Calculated properties

1. AgAs₂F₁₂ in P1̄, no. 2: r2SCAN+D3(BJ) formation energy -2.06 eV per atom
2. MnPdNi₄ in F4̄3m, no. 216: HSE06 (remark: doubtful) formation energy -0.13 eV per atom
3. ordered ZnS₀.₆Te₀.₄ in C2, no. 5: r2SCAN+SOC (remark: doubtful: it includes the strain energy of another functional's geometry) formation energy -0.78 eV per atom
4. Ti₂Cr₃Mo in R3̄m, no. 166: LDA formation energy -0.05 eV per atom
5. In₆PAs₄Sb in P3m1, no. 156: PET-MAD-S 1.6 (machine-learned potential) formation energy -0.33 eV per atom
6. Mg₃Hg₂SSe₄ in R3m, no. 160: PET-OMAD-S (machine-learned potential) formation energy -0.83 eV per atom
7. Rh₂AgGa₃ in P4/mmm, no. 123: HSE06 (remark: doubtful: it relaxed to a cell whose proportions differ from the given one's by over 8%) formation energy -0.57 eV per atom
8. CaRh₄P₃ in P4/mmm, no. 123: r2SCAN+SOC formation energy -1.00 eV per atom
9. CsEuS₂ in P6₃/mmc, no. 194: HSE06 (remark: doubtful: it includes the strain energy of another functional's geometry) formation energy -1.67 eV per atom
10. LiLuS₂ in I4₁/amd, no. 141: r2SCAN formation energy -2.10 eV per atom
11. MgAu₂ZnAl in P3m1, no. 156: AM05 (remark: doubtful: it includes the strain energy of another functional's geometry) formation energy -0.38 eV per atom
12. BeHg2Zn2S5 in R3m: r2SCAN formation energy -0.65 eV per atom
13. Ag₃TaS₂Te₂ in C2, no. 5: r2SCAN formation energy -0.35 eV per atom
14. Ir2CuAl6 in P-3m1: r2SCAN+SOC formation energy -0.58 eV per atom
15. PtSe in R3m, no. 160: r2SCAN formation energy -0.17 eV per atom
16. Si₂CGe in P3m1, no. 156: r2SCAN+SOC formation energy 0.33 eV per atom
17. Sc₂Cu₂S₂TeSe in Cm, no. 8: GAM formation energy -0.75 eV per atom
18. WIrTiAl in F4̄3m, no. 216: MACE-MPA-0 (machine-learned potential) formation energy -0.24 eV per atom
19. strontium molybdate (SrMoO₄) in I4₁/amd, no. 141: PBEsol formation energy -2.58 eV per atom; vs lab value: SrMoO4 (I41/a): formation enthalpy = -1561.1 kJ/mol (298 K)
20. PtSi2 in Fm-3m: r2SCAN formation energy -0.43 eV per atom
21. VMoS₄ in Pm, no. 6: LAK (remark: doubtful: it includes the strain energy of another functional's geometry) formation energy -0.93 eV per atom
22. lead dioxide (PbO₂) in Pnma, no. 62: SevenNet-0 (machine-learned potential) formation energy -0.82 eV per atom; vs lab value: PbO2 (plattnerite, P42/mnm): formation enthalpy = -277.4 kJ/mol (298.15 K)
23. MgCd₂O₃ in Cc, no. 9: HSE06 (remark: doubtful: it includes the strain energy of another functional's geometry) formation energy -1.57 eV per atom
24. KBaBO3 in C2/m: PBEsol+D3(BJ) (remark: doubtful: it includes the strain energy of another functional's geometry) formation energy -2.60 eV per atom
25. Y₂Ir₂Cu in Immm, no. 71: LDA (remark: doubtful: it includes the strain energy of another functional's geometry) formation energy -0.62 eV per atom
26. Ba2ZnSi in R3m: HSE06 formation energy -0.33 eV per atom
27. ordered Ba₂Sb₀.₅As₀.₅ in Cmcm, no. 63: PBEsol formation energy -0.88 eV per atom
28. GaBr2I in P63/mmc: HSE06 (remark: doubtful: it relaxed to a cell whose proportions differ from the given one's by over 8%) formation energy -0.37 eV per atom
29. LiTiPtIn in F4̄3m, no. 216: PBEsol formation energy -0.68 eV per atom
30. Ti2Pt2GeSi in R3m: SevenNet-0 (machine-learned potential) formation energy -0.93 eV per atom
31. Mn₂Mo in I4/mmm, no. 139: OFR2 (remark: doubtful) formation energy 0.15 eV per atom
32. ordered Ge₀.₅Si₀.₅O₂ in Cmmm, no. 65: PBEsol formation energy -2.26 eV per atom